bare Pnma-NiSi(010) (shortest cell edge along b), reacted Si2H6 (split into H4Si2 (on Ni) and 2 × H (on Si)), at a coverage of 0.89/nm² by r²SCAN on r²SCAN+rVV10 geometries (remark: the thin slab distorts; the surface is metastable, as it has a lower form; other products may be lower) → work function of the adsorbate-covered surface 4.81 eV
RuAl (ruthenium aluminide) [#221], He trapped at a vacancy of Ru, He with 8 Al and 6 Ru neighbors, including vacancy formation, chemical potentials from gaseous He and pure Ru by r2SCAN meta-GGA (remark: not checked against measurements) → solution energy E_sol excluding zero-point energy 3.36 eV, zero-point-corrected energy of solution ΔE_sol 3.44 eV
amorphous InGaZnO4, O atom (bonded to 1 In, 1 Ga and 2 Zn; 3.90 Å from the defect) at interstitial H (charge -1; as H on metal; nearest metals Zn at 1.7 Å, Zn at 1.8 Å, Ga at 3.0 Å, Ga at 3.0 Å and Zn at 3.2 Å) by LAK on r²SCAN geometries (remark: such values missed their lab check; a learned potential made the glass; usually not the lowest form at this charge; the sign means little, as η is near 1) → C_Q(¹⁷O) -1.45 MHz
amorphous In-Ga-O with In:Ga = 1:5, O atom (bonded to 3 Ga; 2.80 Å from the defect) at interstitial H (charge -1; as H on metal; nearest metals Ga at 1.5 Å, Ga at 2.8 Å, Ga at 3.1 Å, Ga at 3.3 Å and In at 3.4 Å) by HSE06 on r²SCAN geometries (remark: such values missed their lab check; a learned potential made the glass; usually not the lowest form at this charge) → C_Q(¹⁷O) 5.30 MHz
gaseous Ru(iPrCp)⁺, cation of: (isopropylcyclopentadienyl)ruthenium by ωB97M-V//ωB97X-D3(BJ) → ground-state spin multiplicity (2S + 1) 1
wurtzite AlN with Ca on 25% of the cation sites and Si on 25% of the cation sites, stress-free, one quasi-random Al24Ca12Si12N48 cell, single domain by DFT-LDA (remark: not checked against measurements) → C11 264 GPa, C12 124 GPa, C13 113 GPa, C33 262 GPa, C44 84 GPa
adsorbate-free Cu(100) surface, ordered monolayer of the carboxylic acid C11H5F17O2 (R-COOH → RCOO* + ½ H2, R = 1H,1H,2H,2H-perfluorodecyl), grafting density 2.63 molecules/nm², 1 per simulation cell by optB88-vdW on rev-vdW-DF2 geometries (remark: this kind of calculation missed its lab check; such changes were mostly too negative; noisy by about 0.05 eV) → work-function modification Δϕ due to the coating 0.50 eV
OH-covered Si-terminated C54-TiSi2(111), 1.36 nm² surface supercell by rev-vdW-DF2 (remark: not checked against measurements; the surface itself rearranges) → mean energy of formation per adsorbate from H2O(g) and H2(g) at 6.6 per nm² -1.12 eV
amorphous In-Zn oxide (In:Zn = 5:1), O atom (bonded to 3 In and 1 Zn; 3.26 Å from the defect) at interstitial H (charge -1; as a hydroxyl; nearest metals In at 2.7 Å, In at 2.8 Å, In at 2.8 Å, In at 2.8 Å and In at 2.9 Å) by r2SCAN meta-GGA (remark: such values missed their lab check; a learned potential made the glass; metals trap two of the electrons, and in HSE06 such forms are almost never as stable as charge +1; includes a lasting rearrangement of the glass) → C_Q(¹⁷O) 3.03 MHz, quadrupole asymmetry parameter η 0.55
the aqueous cleavage of the Si-Si bond of Si(OSiH3)(SiH3)(OH)-SiH3 (a cluster model of silicon with oxygen) by water, 3 further explicit waters, in pure water, associative path by PBE0-D3(BJ)/SMD//B3LYP-D4 (remark: this method missed its lab check) → Gibbs free energy barrier at 25 °C (largest rise from the reactants or any preceding minimum) 82.4 kJ/mol, log10 of the Eyring rate constant per bond (s⁻¹) in pure water at 25 °C -1.6
dried a-SiO2 slab with a free OH coverage of 1.4 nm⁻² and strained Si exposed at the surface, C atom (bonded to O and 2 C) of intact adsorbed acetone, at a coverage of 0.69/nm² by r²SCAN ΔSCF on r²SCAN+rVV10 geometries (remark: not checked against measurements; one small patch, and a learned potential made the glass; the surface is metastable, as it has a lower form; at best metastable, as a reacted form is lower) → initial-state part of the C 1s shift (relative to C bonded to O and 2 C in gaseous acetone) 2.99 eV
gas-phase dissociation AlCl(OtBu)⁺ (rearranged) → Al(OtBu)⁺ + Cl by ωB97M-V//ωB97X-D3(BJ) (remark: not checked against measurements) → D(0 K) 4.60 eV
zero-bias junction of w-AlN(0001) with Ni-terminated NiSi2(001) on both sides, 8 cation planes thick, fluorite-type NiSi2 strained to fit the film, abrupt single-domain model, planes counted from the interface that the polarization points away from by r²SCAN+rVV10 (remark: not checked against measurements; an electrode reconstructed) → cation–anion polar displacement along the film normal in cation plane 1 0.55 Å, cation–anion polar displacement along the film normal in cation plane 2 0.58 Å, cation–anion polar displacement along the film normal in cation plane 3 0.58 Å, cation–anion polar displacement along the film normal in cation plane 4 0.58 Å, cation–anion polar displacement along the film normal in cation plane 5 0.58 Å, cation–anion polar displacement along the film normal in cation plane 6 0.58 Å
beta-Si3N4 [P63/m], B on Si's site next to Si on N's site, charge +1, C1 symmetry by HSE06 at r²SCAN's lattice → mean separation of the defect's boron atom from 3 neighbouring nitrogen atoms 1.524 Å
TiAl3 (titanium trialuminide) [#139], diffusion of interstitial B, fast-diffusion direction, parallel to the (001) plane by r²SCAN + harmonic transition-state theory (remark: not checked against measurements) → common logarithm of the diffusion constant in m² s⁻¹ at 100 °C -25.6, common logarithm of the diffusion constant in m² s⁻¹ at 400 °C -17.0, common logarithm of the diffusion constant in m² s⁻¹ at 800 °C -13.0, diffusion activation energy Q (from the slope of the Arrhenius plot at 400 °C) 1.43 eV, log10 D0 (D0 in m²/s, T = 400 °C) -6.3
ZrO2 (polar orthorhombic, No. 29) doped with Ta on 3.12% of cation sites and N on 1.56% of anion sites, fully relaxed Zr31TaO63N supercell, one special quasi-random structure by DFT (PBEsol) (remark: not checked against measurements) → direction-averaged optical permittivity 5.61
A-lanthana, Cr incorporated on the La sublattice, ground-state configuration in each charge state by DD-r²SCAN (remark: not checked against measurements) → (+/0) thermodynamic transition level above the valence band edge 3.07 eV, d(ET − EV)/dp, +1/0 level -16 meV/GPa, pressure dependence of the (+1/0) level depth below EC, d(EC − ET)/dP 19 meV/GPa
gas-phase EI fragmentation pathway RhCl(NH2) + e⁻ → [RhCl]⁺ + NH2 + 2e⁻ by ωB97M-V//ωB97X-D3(BJ) (remark: not checked against measurements; a ground state's spin is unsure) → thermodynamic threshold energy at 0 K 11.39 eV
an isolated pair of neutral Cr and Ag atoms, lowest electronic state found, relative to the separate atoms by scalar-relativistic ωB97M-V (remark: not checked against measurements) → two-body interaction energy at 1.2 Å separation 54.30 eV, two-body interaction energy at 1.3 Å separation 36.37 eV, two-body interaction energy at 1.4 Å separation 23.67 eV, two-body interaction energy at 1.5 Å separation 15.40 eV, two-body interaction energy at 1.6 Å separation 9.936 eV, two-body interaction energy at 1.8 Å separation 3.617 eV
porous organosilicate glass (SiCOH) with two methyl groups to three Si (modelled as Si27C18O45H54), reaction Si-O + HF → Si-F + H-O of one molecule with one Si-O bond, at one 1.64 Å bond picked for a low transition state, with the attacked Si bonded to 3 O and 1 C, and the leaving O to 2 Si at an angle of 128° to the bond by r²SCAN+rVV10 (remark: the glass is a bond-switching model) → ΔZPE of the pre-reaction complex (vs. free molecule + bare glass) 0.08 eV, ZPE(TS) − ZPE(free gas) − ZPE(empty glass) 0.01 eV, zero-point energy correction to the reaction energy (relative to the free gas and the empty glass) 0.08 eV
SnS-type monolayer SnS, with -2% biaxial strain applied, after relaxing an initially polar structure by PBEsol with spin-orbit coupling (remark: not checked against measurements; it has no polar well) → valence band maximum relative to the vacuum above (at 0.75 of the way from Γ to X) -4.404 eV, EC(Γ) − E_vac,top -3.278 eV
SiBr3I adsorbed on the Si-terminated TiSi(210) surface (b < c < a) by rev-vdW-DF2 (remark: this method missed its lab check; some starts fell apart, so it may be short-lived) → adsorption energy (negative values indicate binding) -0.97 eV, reaction energy of formation from gaseous HBr, SiH4, HI and H2 -3.87 eV
Ru(0001) (clean surface), (cyclopentadienyl)trimethoxohafnium adsorbed on a full inhibitor layer of bis(dimethylamino)dimethylsilane (bound by SiMe2(NMe2)2 → SiC6H17N2* + ½ H2; 1.9 per nm²), lateral cell area 1.57 nm², under 10 Pa of gas by transition-state theory on optB88-vdW//r²SCAN+rVV10 (remark: not checked against measurements; with estimated vibrations) → log10 of the equilibrium fractional coverage of the molecular (non-dissociated) precursor state at 250 °C, ignoring its reactions -6.6
reaction Rh(acac)3(g) + 3/2 BH3(g) → Rh(s) + 3/2 BH2OC(CH3)(CHC(CH3)(O))(g) + 3/2 Hacac(g), Hacac: acetylacetone (enol), acac: acetylacetonate by RPBE//rev-vdW-DF2 (remark: this method missed its lab check, putting depositions too far uphill) → electronic reaction energy ΔEr -3.52 eV, Gibbs reaction energy at 200 °C, all gases at 1 bar each -3.99 eV, Gibbs reaction energy at 300 °C, all gases at 1 bar each -4.11 eV, Gibbs reaction energy at 400 °C, all gases at 1 bar each -4.22 eV
tetragonal ZrO2 (P42/nmc), epitaxial constraint: polar phase (111), biaxial strain +2%, orientation chosen by lowest energy for this phase by r²SCAN+rVV10 (remark: not checked against measurements) → shortest axis of the pseudocubic unit cell 5.114 Å, intermediate pseudocubic lattice parameter 5.115 Å, length of the longest pseudocubic cell edge 5.249 Å
ZrSiO4 (zirconium orthosilicate) [#141], F incorporated on the O sublattice, charge +1, atom: Zr with 7 O at 2.04 to 2.30 Å and 1 F at 2.31 Å, 2.3 Å from the defect by HSE06 ΔSCF on r²SCAN geometries (remark: such values missed their lab check, which had only other elements) → EB(Zr 3d) − EB(Zr 3d, perfect crystal) 0.55 eV
W(110) (clean surface), reaction [C2H5O]* + MoCl5 → Cl* + [C2H5O]MoCl4* at a full inhibitor layer of ethanol (bound by EtOH → C2H5O* + ½ H2; 6.7 per nm²), less one molecule per cell,, 1.48 nm² surface unit cell by rev-vdW-DF2//r²SCAN+rVV10 (remark: not checked against measurements; from a constrained structure, not a true saddle; the reference layer relaxed to a lower form; the top may be a constrained point on the way into the layer) → transition-state level, with the zero of energy at the separated reactants -0.73 eV
aqueous-phase scission of the germanium–silicon bond in GeHF2-SiH3 (a molecular model for SiGe) by the F⁻ ion, 1 M etchant, 3 more waters treated explicitly, associative channel, distinct from the lowest-lying path found by r²SCAN-D4/SMD//B3LYP-D4 (remark: this method missed its lab check; rough, as a constrained structure stands in for a saddle; ωB97M-V's barriers for Ge and SiGe are far above those from measured etch rates) → Gibbs free energy barrier at 25 °C (largest rise from the reactants or any preceding minimum) 135.8 kJ/mol
wurtzite AlN with Ca on 25% of the cation sites and Ta on 12.5% of the cation sites, stress-free, one quasi-random Al30Ca12Ta6N48 cell, single domain by r2SCAN meta-GGA (remark: the same calculation in r2SCAN+rVV10 missed its lab check) → piezoelectric charge constant d33 27.3 pm/V, piezoelectric charge constant d31 -8.7 pm/V, piezoelectric charge constant d15 -4.4 pm/V, effective piezoelectric coefficient d33,f of a clamped film along c 14.76 pm/V
amorphous indium gallium zinc oxide with an atomic ratio of In:Ga:Zn = 1:3:2, O atom (bonded to 1 In and 2 Ga; to 2 In and 2 Ga without the defect; 2.89 Å from the defect) at an O vacancy (charge +2; the missing O was bonded to 2 In, 1 Ga and 1 Zn; nearest metals In at 2.1 Å, Ga at 2.2 Å, Zn at 2.5 Å, Zn at 3.6 Å and In at 3.6 Å) by LAK on r²SCAN geometries (remark: such values missed their lab check; a learned potential made the glass) → C_Q(¹⁷O) 6.31 MHz
oxygen vacancy near the a-SiO2/a-InGaZnO4 interface (model 2), 4.4 Å deep in the a-SiO2 layer measured from interface 2, bonded to 2 Si by HISS (remark: one site in one model; the same calculation in HSE06 missed its lab check) → defect effective U parameter centered on charge state +1 -2.22 eV
one Rh atom on free-standing monolayer h-BN with a divacancy by r²SCAN+rVV10 (remark: this method missed its lab check) → binding energy at the most stable site, relative to the free atom (positive = bound) 7.76 eV, transition-state energy for penetration relative to the free atom -7.05 eV, adsorption energy at the most stable site relative to bulk Rh, negative if more stable than the bulk -1.98 eV, E_f of the penetration transition state (μ_Rh = bulk Rh) -1.26 eV, energy at the most stable site relative to an adatom on the pristine sheet -6.76 eV, transition-state energy of through-layer migration, adatom on the pristine layer as reference -6.05 eV